Computed values

1. cubic lead titanium oxide: r2SCAN lattice parameter a 3.940 Å, mass per unit volume 8.230 g/cm³, mean nearest-neighbor separation 2.133 Å, smallest first-neighbour distance of oxygen 1.970 Å, longest center-to-vertex distance in the O coordination polyhedron 1.970 Å; vs measured: a = 3.961 Å (cubic perovskite); PbTiO3 (macedonite, tetragonal, P4mm): density 7.82 g/cm³ (natural mineral)